Formula; Symmetry; Functional; Result
NbWS4; Pm; r2SCAN+rVV10; "free-carrier plasma energy without interband screening 2.17 eV; smallest principal value of unscreened ħω_p 0.36 eV; lowest volume plasmon energy Ep 0.98 eV; photon-energy span of the clear window above the plasmon 1.20 eV; solar absorptance αs (opaque) 68 %; T_lum (film thickness 10 nm) 60 %"
Zn2Ga4Al3; P3m1; r2SCAN; "free-carrier plasma energy without interband screening 10.15 eV; smallest principal value of unscreened ħω_p 10.06 eV; lowest volume plasmon energy Ep 14.11 eV; plasmonic figure of merit −ε′/ε″ at 633 nm 4.7; solar absorptance αs (opaque) 5 %; T_lum (film thickness 10 nm) 9 %"
cubic intermetallic YbAc2Mg; Fm-3m, #225; r2SCAN; "free-carrier plasma energy without interband screening 3.20 eV; lowest volume plasmon energy Ep 7.21 eV; solar absorptance αs (opaque) 40 %; T_lum (film thickness 10 nm) 19 %; ⟨ε2^inter⟩ (800–2500 nm) 36"
tetragonal intermetallic V2Co2Pd; P4/mbm, #127; r2SCAN; "free-carrier plasma energy without interband screening 2.38 eV; smallest principal value of unscreened ħω_p 2.06 eV; lowest volume plasmon energy Ep 11.05 eV; solar absorptance αs (opaque) 38 %; T_lum (film thickness 10 nm) 10 %; width of the hyperbolic region 0.00 eV"
ScPtZn3; P21/m; r2SCAN; "free-carrier plasma energy without interband screening 3.21 eV; smallest principal value of unscreened ħω_p 2.58 eV; lowest volume plasmon energy Ep 12.98 eV; plasmonic figure of merit −ε′/ε″ at 633 nm 0.32; solar absorptance αs (opaque) 40 %; T_lum (film thickness 10 nm) 22 %"
hexagonal ytterbium copper germanide YbCuGe; P63/mmc, #194; r2SCAN; "free-carrier plasma energy without interband screening 3.15 eV; smallest principal value of unscreened ħω_p 2.13 eV; lowest volume plasmon energy Ep 15.38 eV; plasmonic figure of merit −ε′/ε″ at 633 nm 0.63; solar absorptance αs (opaque) 40 %; T_lum (film thickness 10 nm) 33 %"
orthorhombic intermetallic YbCu; Pnma, #62; r2SCAN; "free-carrier plasma energy without interband screening 3.44 eV; smallest principal value of unscreened ħω_p 2.84 eV; lowest volume plasmon energy Ep 6.91 eV; plasmonic figure of merit −ε′/ε″ at 633 nm 0.82; solar absorptance αs (opaque) 33 %; T_lum (film thickness 10 nm) 32 %"
MgRhAl3; Pnma; r2SCAN; "free-carrier plasma energy without interband screening 4.44 eV; smallest principal value of unscreened ħω_p 3.46 eV; lowest volume plasmon energy Ep 16.55 eV; plasmonic figure of merit −ε′/ε″ at 633 nm 0.45; solar absorptance αs (opaque) 32 %; T_lum (film thickness 10 nm) 20 %"
tetragonal intermetallic HfPt4Cu3; I4/mmm, #139; r2SCAN; "free-carrier plasma energy without interband screening 4.10 eV; smallest principal value of unscreened ħω_p 3.64 eV; solar absorptance αs (opaque) 40 %; T_lum (film thickness 10 nm) 18 %; width of the hyperbolic region 0.00 eV; ⟨ε2^inter⟩ (800–2500 nm) 47"
LaMgAg; P-62m; r2SCAN; "free-carrier plasma energy without interband screening 3.14 eV; smallest principal value of unscreened ħω_p 2.67 eV; plasmonic figure of merit −ε′/ε″ at 633 nm 0.65; solar absorptance αs (opaque) 35 %; T_lum (film thickness 10 nm) 34 %; ⟨ε2^inter⟩ (800–2500 nm) 41"
orthorhombic tungsten beryllium boride W4BeB3; Pmm2, #25; r2SCAN; "free-carrier plasma energy without interband screening 6.22 eV; smallest principal value of unscreened ħω_p 5.60 eV; plasmonic figure of merit −ε′/ε″ at 633 nm 0.25; solar absorptance αs (opaque) 36 %; T_lum (film thickness 10 nm) 25 %; width of the hyperbolic region 0.00 eV"
Sr3AuIn; C2/m; r2SCAN; "free-carrier plasma energy without interband screening 1.97 eV; smallest principal value of unscreened ħω_p 1.43 eV; lowest volume plasmon energy Ep 9.36 eV; plasmonic figure of merit −ε′/ε″ at 633 nm 0.65; solar absorptance αs (opaque) 40 %; T_lum (film thickness 10 nm) 41 %"
Sr2Pd4AgGe3; P-4m2; r2SCAN; "free-carrier plasma energy without interband screening 4.71 eV; smallest principal value of unscreened ħω_p 3.57 eV; lowest volume plasmon energy Ep 12.50 eV; plasmonic figure of merit −ε′/ε″ at 633 nm 0.82; solar absorptance αs (opaque) 36 %; T_lum (film thickness 10 nm) 45 %"
orthorhombic calcium palladium germanide Ca3Pd2Ge3; Cmcm, #63; r2SCAN; "free-carrier plasma energy without interband screening 3.36 eV; smallest principal value of unscreened ħω_p 2.56 eV; lowest volume plasmon energy Ep 13.74 eV; solar absorptance αs (opaque) 47 %; T_lum (film thickness 10 nm) 34 %; width of the hyperbolic region 0.00 eV"
hexagonal intermetallic LaPdAu; P-62m, #189; r2SCAN; "free-carrier plasma energy without interband screening 3.26 eV; smallest principal value of unscreened ħω_p 3.20 eV; lowest volume plasmon energy Ep 10.88 eV; plasmonic figure of merit −ε′/ε″ at 633 nm 0.09; solar absorptance αs (opaque) 47 %; T_lum (film thickness 10 nm) 38 %"
orthorhombic intermetallic Eu2In; Pnma, #62; r2SCAN; "free-carrier plasma energy without interband screening 1.41 eV; smallest principal value of unscreened ħω_p 1.19 eV; lowest volume plasmon energy Ep 10.49 eV; plasmonic figure of merit −ε′/ε″ at 633 nm 0.12; solar absorptance αs (opaque) 48 %; T_lum (film thickness 10 nm) 35 %"
tetragonal intermetallic Sr2IrAu3Sn4; P-4m2, #115; r2SCAN; "free-carrier plasma energy without interband screening 4.89 eV; smallest principal value of unscreened ħω_p 2.94 eV; lowest volume plasmon energy Ep 12.45 eV; plasmonic figure of merit −ε′/ε″ at 633 nm 0.59; solar absorptance αs (opaque) 37 %; T_lum (film thickness 10 nm) 39 %"
orthorhombic intermetallic SrRh6Sn6; Immm, #71; r2SCAN; "free-carrier plasma energy without interband screening 4.07 eV; smallest principal value of unscreened ħω_p 1.83 eV; lowest volume plasmon energy Ep 15.17 eV; solar absorptance αs (opaque) 43 %; T_lum (film thickness 10 nm) 28 %; width of the hyperbolic region 0.65 eV"
tetragonal intermetallic Hf2PdAl; P4/nmm, #129; r2SCAN; "free-carrier plasma energy without interband screening 3.20 eV; smallest principal value of unscreened ħω_p 2.33 eV; lowest volume plasmon energy Ep 15.64 eV; plasmonic figure of merit −ε′/ε″ at 633 nm 0.13; solar absorptance αs (opaque) 43 %; T_lum (film thickness 10 nm) 27 %"
orthorhombic intermetallic BaLaAu2; Pmn21, #31; r2SCAN; "free-carrier plasma energy without interband screening 2.84 eV; smallest principal value of unscreened ħω_p 2.54 eV; lowest volume plasmon energy Ep 10.27 eV; plasmonic figure of merit −ε′/ε″ at 633 nm 0.55; solar absorptance αs (opaque) 43 %; T_lum (film thickness 10 nm) 47 %"
monoclinic intermetallic Mg4Zn3Ga4; P2/m, #10; r2SCAN; "free-carrier plasma energy without interband screening 7.58 eV; smallest principal value of unscreened ħω_p 5.72 eV; lowest volume plasmon energy Ep 12.83 eV; plasmonic figure of merit −ε′/ε″ at 633 nm 0.44; solar absorptance αs (opaque) 20 %; T_lum (film thickness 10 nm) 12 %"
tetragonal intermetallic Sc5RhAu4; P4/mmm, #123; r2SCAN; "free-carrier plasma energy without interband screening 5.43 eV; smallest principal value of unscreened ħω_p 4.75 eV; lowest volume plasmon energy Ep 12.00 eV; plasmonic figure of merit −ε′/ε″ at 633 nm 0.60; solar absorptance αs (opaque) 40 %; T_lum (film thickness 10 nm) 59 %"
La2CuZn3Al4; P-4m2; r2SCAN; "free-carrier plasma energy without interband screening 4.60 eV; smallest principal value of unscreened ħω_p 3.99 eV; lowest volume plasmon energy Ep 13.21 eV; plasmonic figure of merit −ε′/ε″ at 633 nm 0.01; solar absorptance αs (opaque) 41 %; T_lum (film thickness 10 nm) 21 %"
orthorhombic intermetallic Ca3Tl2Pb; Cmmm, #65; r2SCAN; "free-carrier plasma energy without interband screening 5.36 eV; smallest principal value of unscreened ħω_p 4.73 eV; lowest volume plasmon energy Ep 10.66 eV; plasmonic figure of merit −ε′/ε″ at 633 nm 1.7; solar absorptance αs (opaque) 27 %; T_lum (film thickness 10 nm) 49 %"